First-principles data

r²SCAN+rVV10 run on TiO2 in the rutile structure with Sc on 2 of the Ti sites and 1 O site left vacant in 8 formula units, min-energy config. found, (110) film, +2% biaxial strain, SG Imm2 (remark: not checked against measurements; for one orientation of the dopants) finished: average Ti bond length = 1.937 Å, shortest Ti bond length = 1.773 Å, ECoN(Ti) = 5.2, largest titanium shift from the ideal position = 0.41 Å, average Sc bond length = 2.121 Å, shortest Sc bond length = 2.076 Å
r²SCAN+rVV10 run on Ti-site-substituted TiO2 of α-PbO2 type containing 1 Te per 8-formula-unit cell, stress-free P1 structure (remark: not checked against measurements; the α-PbO2-type cell's phonons weren't tested) finished: average Ti bond length = 1.944 Å, ECoN(Ti) = 5.5, average Te bond length = 2.097 Å, ECoN(Te) = 5.8
r²SCAN+rVV10 run on α-PbO2-type TiO2 with 1 Y and 1 Ta both substituting for Ti per 8 formula units, lowest-energy configuration found, zero stress, space group C2 (remark: not checked against measurements; the α-PbO2-type cell is partly reconstructed; the α-PbO2-type cell's phonons weren't tested) finished: average Ti bond length = 1.940 Å, ECoN(Ti) = 5.6, average Ta bond length = 2.078 Å, ECoN(Ta) = 6.8, average Y bond length = 2.287 Å, ECoN(Y) = 7
r²SCAN+rVV10 run on oxygen-deficient Sr-doped rutile TiO2 (2 Ti-site Sr and 2 O vacancies in 8 f.u.), lowest-energy configuration found, zero stress, space group P1 (remark: not checked against measurements; the rutile cell is probably only metastable; the rutile cell is partly reconstructed; functionals give different forms of the rutile cell) finished: average Ti bond length = 1.879 Å, shortest Ti bond length = 1.742 Å, ECoN(Ti) = 4.5, largest titanium shift from the ideal position = 1.45 Å, average Sr bond length = 2.518 Å, shortest Sr bond length = 2.398 Å
r²SCAN+rVV10 run on a (001) superlattice of rutile TiO2 and SiO2, 3 and 1 cation planes in turn, stress-free, space group Amm2 (remark: not checked against measurements) finished: average Ti bond length = 1.942 Å, shortest Ti bond length = 1.879 Å, ECoN(Ti) = 5.8, largest titanium shift from the ideal position = 0.17 Å, average Si bond length = 1.798 Å, shortest Si bond length = 1.780 Å
r²SCAN+rVV10 run on anatase polymorph of TiO2 with substitution of 1 Ti by Al and 1 O by F in every 8 formula units, most stable of the configurations tested, unstressed, monoclinic Cm (remark: not checked against measurements) finished: average Ti bond length = 1.938 Å, shortest Ti bond length = 1.811 Å, ECoN(Ti) = 5.8, largest titanium shift from the ideal position = 0.16 Å, average Al bond length = 1.883 Å, shortest Al bond length = 1.845 Å
r²SCAN+rVV10 run on α-PbO2-type TiO2 with 2 Al and 1 Mo both substituting for Ti per 8 formula units, lowest-energy configuration found, zero stress, space group C2 (remark: not checked against measurements; the α-PbO2-type cell's phonons weren't tested) finished: average Ti bond length = 1.928 Å, ECoN(Ti) = 5.2, average Mo bond length = 1.870 Å, ECoN(Mo) = 5.1, average Al bond length = 1.903 Å, ECoN(Al) = 5.9
r²SCAN+rVV10 run on anatase TiO2:Ga,H (1 Ga replacing Ti, 1 interstitial H, 16-formula-unit cell), lowest-energy configuration found, zero stress, space group P1 (remark: not checked against measurements) finished: average Ti bond length = 1.945 Å, ECoN(Ti) = 5.9, average Ga bond length = 1.959 Å, ECoN(Ga) = 5.9, average H bond length = 0.977 Å, ECoN(H) = 1